| Compound | Space group | System | Method | Remark | Result | measured |
|---|---|---|---|---|---|---|
| AlGa4N2As3 | R3m | - | r2SCAN | - | volume per atom 17.7 Å³ per atom | - |
| MgMnIrPt | F-43m | - | MACE-MPA-0 (machine-learned potential) | not the ground state | volume per atom 14.8 Å³ per atom | - |
| Pt9MnHf2 | P4/mmm | AFM stacking of FM (100) layers | HSE06 | - | calculated bandgap 0.00 eV | - |
| C4Cl3CoO4Si | R3 | pressurized to 3 GPa | MACE-MPA-0+D3(BJ) (machine-learned potential) | - | volume per atom 15.6 Å³ per atom | - |
| AlV3 | Pm-3n | (001)-plane biaxial strain: +0.5% | PBEsol | - | DOS within ~0.2 eV of E_F 1.734 states/eV per atom; mean in-plane stress (negative in compression) -1.544 GPa | - |
| AgMgCl3 | P-31m | - | LDA | - | calculated E_g^dir 2.955 eV | - |
| Nb2SiC | P63/mmc | constrained to the Nb2AlC lattice | PBEsol | - | DOS within ~0.2 eV of E_F 0.536 states/eV per atom | - |
| In3Pd2Y3 | P-62m | (0001)-plane biaxial strain: -0.8% | PBEsol | - | volume per atom 22.5 Å³ per atom | - |
| CuNiRu | Imm2 | - | PBEsol | - | calculated bandgap 0.00 eV | - |
| Sc2NbSb | P4/mmm | - | PBEsol | - | volume per atom 20.4 Å³ per atom | - |
| Cr2W4NbZrN4 | I4mm | - | PBEsol | - | volume per atom 11.6 Å³ per atom | - |
| TiGeSe | P4/nmm | uniaxially strained by -0.5% along [100] | r2SCAN | - | lattice constant c 7.910 Å; calculated density 6.475 g/cm3; mean nearest-neighbour distance 2.649 Å; shortest Ti–X distance (X in the first shell) 2.703 Å; d_max from Ti to its first coordination shell 2.847 Å; ⟨ε_⊥⟩ 0.118 % | - |
| CH6BF4N3 | R3m | pressurized to 4 GPa | GLLB-SC | - | m_h* (harmonic average over directions) 4.235 m₀ | - |
| AgLiNi4Zr4 | P4/m | - | PBEsol | - | volume per atom 16.2 Å³ per atom | - |
| Ca3N2 | P-3m1 | - | B3PW91 | - | calculated E_g^dir 3.382 eV | Ca3N2 (α, anti-bixbyite, Ia-3): band gap = 1.55 eV |
| RuCu3Ga5 | I-4m2 | - | PBEsol | - | volume per atom 15.4 Å³ per atom | - |
| Bi3In3Pd | I4mm | - | SCAN | - | calculated bandgap 0.00 eV | - |
| ordered Sr2CaSn0.5Ge0.5S4 | C2/m | - | PBEsol | - | effective mass of electrons 0.43 m₀ | - |
| PtCr3N | P-4m2 | - | OFR2 | - | calculated bandgap 0.00 eV | - |
| Ag5Ta | C2/m | - | SOGGA | - | DOS within ~0.2 eV of E_F 0.392 states/eV per atom | - |
| Ge5Si4C | Imm2 | pressurized to 10 GPa | r2SCAN | - | DOS within ~0.2 eV of E_F 0.036 states/eV per atom | - |
| Sc4N2Te3 | Pnma | uniaxially strained by +3% along [100] | LDA | - | calculated bandgap 0.81 eV | - |
| Co5Cr | P-62m | - | PET-OMat-S (machine-learned potential) | - | lowest Γ-point phonon frequency excluding acoustic modes (imaginary reported as negative) 185.4 cm⁻¹ | - |
| ZnCdTe2 | P-4m2 | -3% uniaxial strain along [110] | RS-DDH | - | calculated E_g^dir 1.498 eV | - |